Calculations on a neutral O vacancy (site 3 of 5) in Fe9O10 (space group P-1) (38-atom cell) with HSE06 (remark: not the ground state) yield an average DOS within approximately ±0.4 eV of the Fermi level of 0.063 states/eV per atom, a spin polarization ratio near the Fermi energy of -95.16 %, a total magnetization of the cell of 74 Bohr magnetons and a highest spin moment of any atom of 3.986 Bohr magnetons.

With PET-OMat-S (machine-learned potential), we obtain for Mn substituting for Ti (next to 2 Ir and 6 Ru) in Ti6Ru5Ir (space group Immm) (1 in 12) a ΔE$_{sub}$ of 1.2 eV.

With LDA, we obtain for a (110)-oriented orthorhombic Al$_2$NP surface (space group Pmc2$_1$) (slab thickness = 15.1 Å) (remark: doubtful: it includes the strain energy of another functional's geometry) a γ$_{surf}$ of 1.0 J/m^2.

With TM, we obtain for a (100)-oriented monoclinic TaPd$_3$ surface (space group P2$_1$/m) (slab thickness = 9.5 Å) an average DOS within approximately ±0.2 eV of the Fermi level of 0.623 states/eV per atom.

Calculations on a (11$\bar{2}$0)-oriented rhombohedral KScS$_2$ surface (space group R$\bar{3}$m) (slab thickness = 7.6 Å) with HSE06 yield a calculated band-gap energy of 3.3 eV.

With HSE06, we obtain for the (010) surface of PtNi2 (space group C2/m) (3.7 Å film) a calculated band-gap energy of 0.0 eV.

With HSE06, we obtain for a neutral missing Se atom in a sheet of Ga$_2$TeSe (supercell of 32 atoms) a calculated maximum gap around the Fermi energy of 1.215 eV and a calculated E$_{LUMO}$ − E$_{HOMO}$ of 1.215 eV.

Calculations on Sb substituting for Te in Cd3HgTe4 (space group I-42m) (1 in 16) with r²SCAN yield a ΔE$_{sub}$ of 1.5 eV.